interstitial O near the interface of Al2O3 on GaN(0001), 3.8 Å into the amorphous Al2O3 from interface 1, the Ga face, (0001), of GaN against Al2O3, bonded to 2 Al + 1 O at charge 0, bonded to 3 Al at charge -2 | HISS (remark: one site in one model; the same calculation in HSE06 missed its lab check) | 0/-2 trap level above the GaN valence band edge: 1.29 eV
adsorbate-free α-Al2O3(0001), band of the C-H stretch of CH3 bonded to N (the higher in wavenumber of 2 such; 2 modes per cell) at the reacting site after the step SiMe2(NMe2)2 → SiMe2(NMe2)* + NMe2*, 1.4 nm² cell | DFT (PBEsol) (remark: such values missed their lab check in r2SCAN+rVV10; other bonds also changed, which the equation doesn't show; the product may have lower forms) | mean harmonic wavenumber weighted by IR intensity: 2994 1/cm
the reaction AlHI2* → AlI2* + H* on Al-terminated Ni2Al3(10-11) | rev-vdW-DF2 | breaking Al-H bond distance at the TS: 3.11 Å | magnitude of the imaginary frequency at the transition state in the rigid-slab approximation: 37 1/cm | q_ads(TS), net Bader charge: -1.39 e | ZPE(TS) − ZPE(reactant state): -0.02 eV
4H-SiC (P63mc) doped with selenium to 3.0×10²¹ cm⁻³ (6.25% of the carbon sites), periodic array of neutral dopants, site beside 4 Si (hexagonal), at the undoped r2SCAN lattice, site symmetry 3m, no spin-orbit coupling | r2SCAN meta-GGA (remark: not checked against measurements; the structure may be peculiar to so small a cell; another form is close in energy, and other methods may prefer it; one dopant per cell can't show mixed charge states) | ratio of free-carrier concentration in the host bands to dopant concentration: 0.00